Calculated properties

[r2SCAN+rVV10] Cs3Sn2Br5Cl2 (I4/mmm, no. 139), 119Sn Mössbauer spectrum: Sn isomer shift relative to CaSnO3 or SnO2 = 4.07 mm/s, QS(Sn) = 0.01 mm/s, EFG tensor eigenvalue Vzz for Sn = -0.079 ×10²¹ V/m², EFG asymmetry parameter η at the Sn site = 0.00
[r2SCAN+rVV10] thallium mercury tin bromide (TlHgSnBr5) (C2/c, no. 15), 119Sn Mössbauer spectrum: Sn isomer shift relative to CaSnO3 or SnO2 = 4.21 mm/s, QS(Sn) = 0.57 mm/s, EFG tensor eigenvalue Vzz for Sn = -6.88 ×10²¹ V/m², EFG asymmetry parameter η at the Sn site = 0.07
[r2SCAN meta-GGA] Mg8SnBi2 intermetallic (C2/m, no. 12), 119Sn Mössbauer spectrum: Sn isomer shift relative to CaSnO3 or SnO2 = 2.14 mm/s, QS(Sn) = -0.67 mm/s, EFG tensor eigenvalue Vzz for Sn = 7.98 ×10²¹ V/m², EFG asymmetry parameter η at the Sn site = 0.18
[r2SCAN meta-GGA] Y4Pd3Sn intermetallic (Pmm2, no. 25), 119Sn Mössbauer spectrum: Sn isomer shift relative to CaSnO3 or SnO2 = 1.83 mm/s, QS(Sn) = -0.23 mm/s, EFG tensor eigenvalue Vzz for Sn = 2.67 ×10²¹ V/m², EFG asymmetry parameter η at the Sn site = 0.37